At the mBEEF level, PbHg2ZnTe4 (space group #160) (remark: doubtful: it includes the strain energy of another functional's geometry) shows a heat of formation of -0.29 eV per atom.
At the r2SCAN level, MgZn2SSe2 (space group #156) shows a heat of formation of -0.88 eV per atom.
At the RPA@r2SCAN level, HfTeSe4 (space group C2/m) shows a heat of formation of -0.70 eV per atom.
According to vdW-DF-C09, thortveitite-type Lu2Si2O7 (remark: doubtful: it includes the strain energy of another functional's geometry) has a heat of formation of -3.33 eV per atom.
At the rev-vdW-DF2 level, SnGe3Se2Te2 (space group #160) shows a heat of formation of -0.22 eV per atom.
At the r2SCAN level, Pu4As3P (space group #221) shows a heat of formation of -1.50 eV per atom.
According to r2SCAN, In3Ga3Sb2As4 (space group #156) has a heat of formation of -0.27 eV per atom.
According to HSE06, Ba2Ag4Sn3Bi (space group #115) (remark: doubtful: it includes the strain energy of another functional's geometry) has a heat of formation of -0.41 eV per atom.